compound & symmetry & method & bulk modulus B [GPa] \\
\hline
Pd4InAl & P4/nmm & r²SCAN+rVV10 & 168 \\